Simulation summary

SrMg2Pd in Cmcm, No. 63, r2SCAN-relaxed structure, a < c < b
functional: r²SCAN+SOC
specific Sharvin conductance, (001) plane: 0.555 ×10¹⁵ S/m²
specific Sharvin conductance, (100) plane: 0.444 ×10¹⁵ S/m²
specific Sharvin conductance, (010) plane: 0.299 ×10¹⁵ S/m²
specific Sharvin conductance, (110) plane: 0.454 ×10¹⁵ S/m²
specific Sharvin conductance, (101) plane: 0.503 ×10¹⁵ S/m²
specific Sharvin conductance, (011) plane: 0.504 ×10¹⁵ S/m²

CaGa2 in P6_3/mmc, No. 194, r2SCAN lattice parameters and atomic positions
functional: GGA-PBEsol
specific Sharvin conductance, (0001) plane: 0.0883 ×10¹⁵ S/m²
specific Sharvin conductance, (10-10) plane: 0.147 ×10¹⁵ S/m²
specific Sharvin conductance, (11-20) plane: 0.149 ×10¹⁵ S/m²
specific Sharvin conductance, (10-11) plane: 0.138 ×10¹⁵ S/m²

Mg2Cu3Si in P63/mmc
functional: r²SCAN
remark: not checked against measurements
specific Sharvin conductance, (0001) plane: 0.655 ×10¹⁵ S/m²
specific Sharvin conductance, (10-10) plane: 0.397 ×10¹⁵ S/m²
specific Sharvin conductance, (11-20) plane: 0.414 ×10¹⁵ S/m²
specific Sharvin conductance, (10-11) plane: 0.484 ×10¹⁵ S/m²
ballistic conductance per area, mean over all planes: 0.512 ×10¹⁵ S/m²

B2 PdAl in Pm-3m
functional: r²SCAN+SOC
remark: not checked against measurements
specific Sharvin conductance, (001) plane: 0.899 ×10¹⁵ S/m²
specific Sharvin conductance, (110) plane: 0.917 ×10¹⁵ S/m²
specific Sharvin conductance, (111) plane: 0.953 ×10¹⁵ S/m²
ballistic conductance per area, mean over all planes: 0.920 ×10¹⁵ S/m²

NiSb2 in Pnnm, r2SCAN structure, axes c < a < b
functional: GGA-PBEsol
specific Sharvin conductance, (111) plane: 0.569 ×10¹⁵ S/m²

CrB-type ScSi, r²SCAN meta-GGA geometry, axes labelled b, a, c from longest to shortest
functional: HSE
specific Sharvin conductance, (111) plane: 0.612 ×10¹⁵ S/m²

YCoSi2 in Cmcm, No. 63, r²SCAN meta-GGA geometry, axes labelled b, a, c from longest to shortest
functional: GGA-PBEsol
specific Sharvin conductance, (001) plane: 0.762 ×10¹⁵ S/m²
specific Sharvin conductance, (100) plane: 0.629 ×10¹⁵ S/m²
specific Sharvin conductance, (010) plane: 0.326 ×10¹⁵ S/m²
specific Sharvin conductance, (110) plane: 0.618 ×10¹⁵ S/m²
specific Sharvin conductance, (101) plane: 0.705 ×10¹⁵ S/m²
specific Sharvin conductance, (011) plane: 0.747 ×10¹⁵ S/m²

LiMgPdSb in F-43m, r2SCAN structure
functional: LAK
remark: the lattice has imaginary phonons at 295 K in one or more functionals
specific Sharvin conductance, (001) plane: 0.131 ×10¹⁵ S/m²
specific Sharvin conductance, (110) plane: 0.131 ×10¹⁵ S/m²
specific Sharvin conductance, (111) plane: 0.131 ×10¹⁵ S/m²